First-principles data

r²SCAN predicts that the Sr2RuIrO6 (11-20) surface in R-3, no. 148 (2 O termination above O) has a moment within spheres of topmost atoms (Ru) of 1.26 μB and a moment within spheres of topmost atoms (Ir) of 0.64 μB.

r²SCAN gives the GdZnAsO (102) surface in P4/nmm, no. 129 (ZnO termination above As, from the bulk band edges) an ionization potential of 4.2 eV.

HSE06 gives B interstitial migration in zincblende ZnS (singly negative) (remark: this method missed its lab check) a migration barrier (in all three dimensions) of 0.68 eV.

r2SCAN+rVV10 gives the (110) surface of Ag2CuSnSe4 in I-4 (ending in half a plane of Se over AgSn) a work function of 5.3 eV.

HSE06 gives N substituting for S (N(S)) in KNdS2 in R-3m, no. 166 (remark: 4f levels left out) a transition level above valence band (+2/+1) of 0.99 eV, a transition level below conduction band (+2/+1) of 2.14 eV, a transition level above valence band (+1/-1) of 1.08 eV and a transition level below conduction band (+1/-1) of 2.04 eV.

r²SCAN predicts that paired Ti-on-W and W-on-Ti antisites in TiW3 in P4/mmm, no. 123 (charge: 0) has an energy to exchange two nearby atoms of -0.42 eV.

HSE06 gives the Bi-Sn pair (Bi(Ge)–Sn(Ge)) in diamond-cubic Ge a net spin moment (charge +1) of 0 μB.

HSE06 predicts that the (100) surface of cubic BaTiO3 in Pm-3m (ending in TiO2 over BaO, from the bulk band edges) has an ionization potential of 7.7 eV.